Computed values

Within a mean-field microkinetic model on optB88-vdW//rev-vdW-DF2 (worse than guessing on published processes), thermal ALD of Rh on Rh(211) from Rh(acac)(cod), then NH3 (doses: 10 Pa for 2 s then 100 Pa for 10 s, with 5 s purges, acac: acetylacetonate, cod: 1,5-cyclooctadiene) (remark: this model missed its lab check; every site acts as a step edge in the model; the precursor already loosens a ligand as it lands; the model has no sink for the precursor's carbon, so any that stays limits growth; no growth of Rh, with solid C favoured; that may be false, as this functional puts deposition too far uphill; the cycles swing, perhaps falsely, and their mean is taken) is found to have a net per-cycle Rh growth at 300 °C of 0.067 atoms/nm².